Computed values

| formula | system | functional | Δ‡S at 298 K and 1 bar (singlet PES, referenced to separated reactants) [J/(mol K)] | vibrational zero-point component of Δ‡H on the singlet PES referenced to the separated reactants [kJ/mol] |
|---|---|---|---|---|
| gas-phase reaction MoOF4 + SiH3OH → Mo(OSiH3)(OH)F4 | second reactant: a molecular model of a lone silanol, in its smallest model; surface modeled: silica | ωB97X-D3(BJ) (ωB97X-V for some structures) | -170.5 | -3.6 |